Simulation summary

With r2SCAN+rVV10, we obtain for t-HfO2:Gd (P42/nmc) with 6.25% Gd on the cation sublattice and 1.56% charge-compensating V_O on the O sublattice (clamped to the polar phase's (001) plane at -2% biaxial strain, in its own lowest orientation, one quasi-random Hf30Gd2O63 cell) (remark: not checked against measurements) a shortest lattice parameter of the pseudocubic cell of 4.936 Å, a pseudocubic lattice parameter bpc, with apc ≤ bpc ≤ cpc of 5.124 Å and a longest pseudocubic lattice constant of 5.146 Å.
With r²SCAN, we obtain for a Ga atom (bonded to 4 O at 1.80 to 1.90 Å) in low-density amorphous InGaZnO4 (4.75 g/cm³) (defect-free, quenched sample 2) (remark: such values missed their lab check; a learned potential made the glass) a ⁷¹Ga C_Q of 20.0 MHz and an EFG asymmetry parameter η of 0.69.
With r²SCAN, we obtain for rhombohedral (R3m) InGaZnO4 in which 6.25% of the Ga is replaced by Ta ([Ta] = 7.7×10²⁰ cm⁻³) (crystal with Ga and Zn in separate layers, periodic array of neutral dopants, at the undoped r2SCAN lattice, no spin-orbit coupling) (remark: not checked against measurements) a Fermi energy measured from the bottom of the conduction band of 1.382 eV.
Calculations on the GeH2(SiH3)-SiH3 + H2O2 reaction in water (Ge–Si bond oxidation, cluster model of SiGe) (3 further explicit waters, etchant at 1 mol/L, multistep oxidation) with LC-ωPBE-D3(BJ)/SMD//B3LYP-D4 (remark: this method missed its lab check) yield a Gibbs free energy of the reactant complex relative to the separated reactants at 25 °C of 28.8 kJ mol⁻¹, a Gibbs free energy of the intermediate (bond intact) relative to the separated reactants at 25 °C of 105.9 kJ mol⁻¹, a Gibbs energy of the second transition state relative to the separated reactants (Ge-O forms, Ge-Si breaks, O-O breaks and 2 H transfers, 25 °C) of 148.8 kJ/mol and a ΔGPC relative to isolated reactants (T = 25 °C) of -391.0 kJ mol⁻¹.
Calculations on the reaction Mo(Cp)* → Mo* + (Cp)* on Mo(110) precovered with 10.7 O per nm² (1.12 nm² cell) with r2SCAN+rVV10//rev-vdW-DF2 (remark: the same calculation in rev-vdW-DF2 missed its lab check on clean surfaces' barriers; the layer has a lower arrangement that the search missed; the saddle has no imaginary mode on a rigid slab; the layer rearranges into a higher form than its reference, and a lower one may exist; DFT didn't follow the whole path; it binds differently on the clean surface) yield a change in apparent activation energy relative to the clean surface, both measured from the gas phase of 2.86 eV.
With PBEsol on HSE06 geometries, we obtain for a vacancy of O next to a vacancy of O in HfSiO4 in I41/amd (charge +1, spin 1/2, about C2v symmetry, nucleus: O with 1 Si at 1.65 Å and 2 Hf at 2.10 to 2.25 Å, 3.81 Å from the atom with the most spin, mean of 2 alike) a ¹⁷O hyperfine coupling (Axx + Ayy + Azz)/3 of -2.70 MHz, a uniaxial hyperfine constant b of the oxygen-17 nucleus (A∥ = a + 2b) of -1.44 MHz and a spin density integrated over the atom's Voronoi cell of 0.033 electrons.
With HSE06 on r2SCAN+rVV10 geometries, we obtain for scandium- and tantalum-codoped Hf0.5Zr0.5O2, space group Pbcn (No. 60), cation-site fractions 6.25% Sc and 6.25% Ta (stress-free, one quasi-random Hf14Zr14Sc2Ta2O64 cell) (remark: not checked against measurements) a ΔE_HOMO relative to the polar Pca2_1 phase, aligned at the anions of -0.39 eV and an anion-aligned conduction band edge, with the polar Pca21 phase's conduction band edge as zero of 0.10 eV.
With r2SCAN ΔSCF on r2SCAN+rVV10 geometries, we obtain for an F atom (in CHF2; bonded to C; one of 2 alike) of reacted CF2 (turned into CHF2 (with H from the slab, on Ru)) on H-covered Ru(0001) (θ = 1 ML, fcc sites) (coverage 0.99 per nm²) (remark: its lab check passed, but had no case like this; other products may be lower) a F 1s core-level binding energy relative to EF (calibrated against one experimental peak) of 685.62 eV.
Calculations on the Al(CH3)2 + TiCl4 → Al(CH3)2Cl + TiCl3 reaction with all species adsorbed on Al-terminated Al3Ti(110) with harmonic transition-state theory on RPBE//rev-vdW-DF2 (remark: further bonds break past the saddle) yield a 200 °C forward rate constant per site at unit coverages, log10(k/s⁻¹) of 6.3, a 300 °C forward rate constant per site at unit coverages, log10(k/s⁻¹) of 7.4 and a 400 °C forward rate constant per site at unit coverages, log10(k/s⁻¹) of 8.2.
Calculations on an extra Bi atom in amorphous Al2O3 (charge -1, Fermi level at mid-gap, mean over cells' lowest sites) with HSE06 on r2SCAN geometries (remark: not checked against measurements; a learned potential made the glass) yield a dissolution energy with respect to a free Bi atom of 2.62 eV.
With PBEsol, we obtain for the band of the wag of SiH2 bonded to two Si (mixed with the bend of SiH bonded to Cl and two Si; one mode per cell) at the reacting site before the step Cl* + H* → HCl(g) (with both atoms from the first of two neighbouring top atoms that aren't dimerised (SiH-Cl and SiH-H); each site atom also has an outer H) on otherwise hydrogen-saturated 2×1 silicon (001) surface (2.4 nm² cell) (remark: not checked against measurements) an infrared intensity per cell for polarization perpendicular to the surface of 0.0 km/mol.
With ωB97M-V//ωB97X-D3(BJ), we obtain for the gas-phase ion-pair formation e⁻ + WF6(NHMe2) → WF5(NHMe2)⁺ + F⁻ + e⁻ (remark: not checked against measurements) a thermochemical threshold at 0 K of 8.45 eV.
Calculations on calcium incorporated on the indium sublattice (Ca_{In}) in c-In2O3 (C2-symmetric In site, charge -1, no free-carrier scattering) with HSE06 (partly with r2SCAN force constants) + T-matrix and Boltzmann transport (remark: the same calculation in r2SCAN missed its lab check on dopants that give free carriers; the defect's scattering is probably a little low) yield a κ_lat(300 K) at a defect concentration of 1×10¹⁷ cm⁻³ of 12.8 W/m-K, a phonon thermal conductivity at room temperature and a defect density of 1 × 10¹⁸ cm⁻³ of 12.8 W/m-K, a kL (300 K, defect conc. 1e19 cm⁻³) of 12.7 W/m-K, a lattice thermal conductivity κL (300 K, 1e20 defects/cm³) of 12.3 W/m-K and a lattice thermal conductivity κL (300 K, 1e21 defects/cm³) of 9.89 W/m-K.
With HSE06, we obtain for Si on N's site in wurtzite GaN in P63mc (net spin 1 μB at charge +2 and 2 μB at charge +1, in a metastable form at charge +2) (remark: one charge is never the lowest (negative U); the same atoms are lower as another defect; the carrier changes its orbital on the way; from an extrapolated curve; such barriers missed their lab check, and real ones can be far lower) a classical hole capture barrier at charge +1 from the configuration coordinate diagram of 0.00 eV.
Calculations on the gas-phase dissociative electron attachment e⁻ + W(O)H → WH⁻ + O with r2SCAN-D4//ωB97X-D3(BJ) (remark: not checked against measurements) yield a thermochemical threshold at 0 K of 6.47 eV.
With r2SCAN molecular dynamics, we obtain for one impact of a neutral 5 eV H atom on structurally rearranged amorphous Si3N4 surface bearing NH2 and NH groups (incident along the normal, on a line that passes 1.12 Å from N 4.2 Å below the top and 0.41 Å from Si 5.2 Å below the top, slab at 0 K, depths below the host's highest atom, negative above it) (remark: the total energy wasn't well conserved; one trajectory, not a mean; a learned potential made the glass) a total kinetic energy of the slab atoms after 0.3 fs of 0.00 eV, a total kinetic energy of the slab atoms after 2.3 fs of 0.00 eV, a total kinetic energy of the slab atoms after 4.4 fs of 0.00 eV, a total kinetic energy of the slab atoms after 6.4 fs of 0.00 eV, a total kinetic energy of the slab atoms after 8.4 fs of 0.00 eV and a total kinetic energy of the slab atoms after 10.4 fs of 0.00 eV.
Calculations on PCl3 adsorbed on OH-terminated amorphous SiO2 (4.1 OH nm⁻²) (1.45 nm² cell) with transition-state theory on optB88-vdW//r2SCAN+rVV10 (remark: not checked against measurements; one patch of a glass that a learned potential made; the slab has a lower form) yield an Arrhenius activation energy for molecular desorption (250 °C) of 0.71 eV, a log10(k_des/s⁻¹) for molecular desorption at 150 °C of 7.5, a log10(k_des/s⁻¹) for molecular desorption at 250 °C of 9.1, a log10(k_des/s⁻¹) for molecular desorption at 350 °C of 10.2 and a log10(k_des/s⁻¹) for molecular desorption at 450 °C of 10.9.
With r2SCAN+rVV10//rev-vdW-DF2, we obtain for the dissociation of adsorbed CH3CH into adsorbed CH2CH and H on the Ni/Si-terminated NiSi(111) surface (remark: the same calculation in rev-vdW-DF2 missed its lab check) an activation barrier relative to the adsorbed reactant of 1.27 eV.
Calculations on antipolar orthorhombic (Pbca) HfO2 with La on 12.5% of the cation sites and W on 6.25% of the cation sites (stress-free, one quasi-random Hf26La4W2O64 cell) with PBEsol (remark: not checked against measurements) yield a relative energy with respect to the ferroelectric Pca2_1 phase of 0.4 meV per formula unit.
With ωB97M(2)//PBE0-D3(BJ), we obtain for the gas-phase reaction Al(vinyl)3 → AlH(vinyl)2 + C2H2 (remark: not checked against measurements) a reaction enthalpy change, ΔH_rxn (298 K) of 176.6 kJ mol⁻¹.
With r2SCAN+rVV10, we obtain for Al/F co-substituted TiO2 (α-PbO2 type, 8 f.u., 1 Al replacing Ti and 1 F replacing O) (lowest arrangement found, stress-free) (remark: this method missed its lab check; these methods wrongly put other TiO2 phases below rutile; the α-PbO2-type cell's phonons weren't tested) an energy relative to rutile of -11.3 meV per formula unit.
With PBEsol, we obtain for the rutile polymorph of TiO2 ((001) film clamped to the lattice of IrO2, space group P42/mnm, the ideal rutile cell's axes a ≤ b) (remark: the same calculation in r2SCAN+rVV10 missed its lab check; r2SCAN+rVV10 missed a lab check of how strain shifts anatase's soft mode; undoped rutile TiO2 comes out much too soft) a soft TO mode frequency for E ∥ a of 127 1/cm, a b-axis soft-mode frequency of 127 1/cm, a soft-mode frequency (E ∥ c) of 112 1/cm, a relative contribution of the soft mode to the lattice dielectric constant along a of 0.96, a relative contribution of the soft mode to the lattice dielectric constant along b of 0.96 and a c-axis soft-mode contribution normalized to the c-axis ionic dielectric constant of 1.
Calculations on wurtzite GaN containing 33.3 at.% scandium relative to total cations ((0001) film at -2% biaxial strain, one quasi-random Ga32Sc16N48 cell) with r²SCAN (remark: the same calculation in r2SCAN+rVV10 missed its lab check) yield an ε∞,⊥ of 5.67 and a high-frequency relative permittivity ε∞ along c of 5.87.
Calculations on a C atom (bonded to 3 H and N; one of 4 alike) of intact adsorbed SiMe2(NMe2)2 on bare C54-TiSi2(001) (coverage 0.64 per nm²) with r2SCAN+rVV10 (remark: the thin slab distorts; the surface is metastable, as it has a lower form) yield a shortest C–H bond length of 1.09 Å, a distance from C to its farthest bonded H neighbor of 1.10 Å, a C-N bond distance of 1.49 Å and a height relative to the topmost heavy atom of the surface before adsorption of 2.9 Å.
Calculations on an isolated neutral Co–Ba atom pair (lowest electronic state found, relative to the separate atoms) with scalar-relativistic CCSD(T) (remark: not checked against measurements) yield an E_int at R = 1.6 Å of 6.651 eV and an E_int at R = 1.8 Å of 2.020 eV.
Calculations on BF3 adsorbate on a clean bixbyite Y2O3(111) slab (coverage 0.52 per nm², intact) with HSE06-D3//r2SCAN+rVV10 (remark: not checked against measurements) yield an adsorption energy E_ads (negative = exothermic) of -2.93 eV.
Calculations on tris(acetylacetonato)ruthenium adsorbed on amorphous MoO3 with 4.1 OH per nm² (a model of molybdenum's native oxide) (1.46 nm² cell) with transition-state theory on rev-vdW-DF2//r2SCAN+rVV10 (remark: not checked against measurements; an electron probably moves on adsorption; one patch of a glass that a learned potential made; the adsorbed molecule is an ion) yield an Arrhenius activation energy for molecular desorption (250 °C) of 1.40 eV, a log10(k_des/s⁻¹) for molecular desorption at 150 °C of 3.2, a log10(k_des/s⁻¹) for molecular desorption at 250 °C of 6.4, a log10(k_des/s⁻¹) for molecular desorption at 350 °C of 8.5 and a log10(k_des/s⁻¹) for molecular desorption at 450 °C of 10.0.
Calculations on isolated Cd atom on defective free-standing ML 1T-PtSe2 (one V_Se, upper Se sublayer) (where it lands from above, in a periodic sheet of 47 atoms) with HSE06+rVV10 on r2SCAN+rVV10 geometries yield a HOMO energy referenced to vacuum at the atom-bearing face of -5.38 eV and a LUMO energy referenced to vacuum at the atom-bearing face of -4.38 eV.
Calculations on the etch step (*C)3SiH + H2O(g) → (*C)2SiH(OH) + *CH (H2O breaking the Si-C back bond) on 4H-SiC(0001):H (1 H per top Si) (0.98 nm² cell) with transition-state theory on rev-vdW-DF2//r2SCAN+rVV10 (remark: r2SCAN+rVV10 missed its lab check on barriers; on the hexagonally stacked one of this polytype's two terraces) yield a log10 of the reaction rate per free site in s⁻¹ from the gas phase at 1 Torr and 25 °C of -35.8, a log10 of the reaction rate per free site in s⁻¹ from the gas phase at 1 Torr and 250 °C of -19.6, a log10 of the reaction rate per free site in s⁻¹ from the gas phase at 1 Torr and 600 °C of -10.8 and a log10 of the rate constant in s⁻¹ for reaction from the adsorbed state at 25 °C of -29.7.
Calculations on an isolated neutral Ti–Ge atom pair (lowest electronic state found, relative to the separate atoms) with scalar-relativistic r2SCAN (remark: not checked against measurements; r2SCAN's free Ti atom has a configuration that isn't the lowest in CCSD(T)) yield an E_int at R = 1.5 Å of 10.03 eV, an E_int at R = 1.6 Å of 5.668 eV, an E_int at R = 1.8 Å of 0.890 eV, an E_int at R = 2 Å of -0.975 eV and an E_int at R = 2.2 Å of -1.871 eV.
With r2SCAN+rVV10, we obtain for wurtzite BeO containing 16.7 at.% zinc relative to total cations (stress-free, one quasi-random Be40Zn8O48 cell) (remark: not checked against measurements) a static dielectric tensor component ε11 = ε22 at constant strain (3 ∥ c) of 7.39, a static dielectric constant along c at fixed strain of 8.28, an ε∞,⊥ of 3.14 and a high-frequency relative permittivity ε∞ along c of 3.21.
With r²SCAN, we obtain for monoclinic P21/c HfO2 with 12.5% cation-site Gd doping and 3.12% of O sites vacant for charge compensation (clamped to the polar phase's (001) plane at -2% biaxial strain, in its own lowest orientation, one quasi-random Hf28Gd4O62 cell) (remark: not checked against measurements) a one third of the trace of the static dielectric tensor at fixed strain of 17.0, an out-of-plane static permittivity at fixed strain, long axis along the film normal and twofold axis in plane of 15.3, a one third of the trace of the optical dielectric tensor of 4.49, a lowest principal clamped static permittivity ε^S of 14.9, an intermediate principal component of the static permittivity tensor (clamped) of 17.7 and a largest principal static relative permittivity ε^S of 18.5.